Simulation summary

Task: estimate the HSE06 result for rock-salt yttrium monosulphide.
Answer: DOS within ~0.4 eV of E<sub>F</sub> 0.345 states/eV per atom

Q: What does AM05 give for VTaNbC<sub>3</sub> (P4mm)?
A: The DOS within ~0.4 eV of E<sub>F</sub> is 0.453 states/eV per atom.

Q: What does LDA give for gold?
A: The DOS within ~0.4 eV of E<sub>F</sub> is 0.280 states/eV per atom.

Task: estimate the r2SCAN result for Cu10CoNi (I4/mmm) (on the lattice of Ir10CoNi).
Answer: DOS within ~0.4 eV of E<sub>F</sub> 0.470 states/eV per atom, spin polarisation near the Fermi level -30.43 % and maximum local spin moment 2.231 Bohr magnetons